According to r²SCAN + transition-state theory, V_O in amorphous In-Ga-Zn-O (In:Ga:Zn = 3:1:1 at. ratio) (S7 (168-atom structural model)) (remark: a learned potential made the glass; not checked against measurements; corrected for the glass's own relaxation) has an activation energy of the defect's diffusivity (charge +2, 100 to 400 °C) of 1.18 eV and a log10 of the diffusivity's Arrhenius prefactor in cm²/s (charge +2, 100 to 400 °C) of -0.4.
According to ωB97M-V//r²SCAN+rVV10, the reaction GaBr* + F* + HBr(g) → GaBr2* + HF(g) at a top Ga atom (originally bonded to 3 N and 3 F) on GaN(0001), with three F for every four top Ga atoms (1.40 nm² cell) (remark: not checked against measurements; a state may be metastable; the polar slab has an unscreened field) has a reaction energy of the ligand's uptake of -0.59 eV.